Computed values

compound	symmetry	method	result
monoclinic Rh2Pd5Pt5	C2/m	r²SCAN	magnetization 0.42 T; spin polarisation at the Fermi level -20 %
RbCeSn2Br8	P-1	r²SCAN+U	magnetization 0.025 T
rhombohedral FeRh4Ge2	R-3m	r²SCAN	magnetization 0.50 T; spin polarisation at the Fermi level -12 %
Cs2OsBr6	Fm-3m	r²SCAN+rVV10	magnetization 0.079 T
tetragonal La2FeAl4Ge2	I4/mmm	r²SCAN	magnetization 0.034 T; spin polarisation at the Fermi level 3 %
monoclinic CoMnSc2O6	P21/c	r²SCAN+U	magnetization 0.70 T
MgRhPd6	P4/mmm	r²SCAN	magnetization 0.26 T; spin polarisation at the Fermi level -51 %
tetragonal MnFe2Rh9	P4/mmm	r²SCAN	magnetization 0.35 T; spin polarisation at the Fermi level -19 %